formula & space group & case & functional & density of states N(E) averaged over approximately EF ± 0.2 eV [states/eV per atom] & E_strain [meV/atom] & tension-positive uniaxial stress [GPa] \\
\hline
Nb2V2CN3 & Imm2 & -1.5% uniaxial strain along [001] & DFT (r2SCAN) & 0.490 & 3.239 & -6.930 \\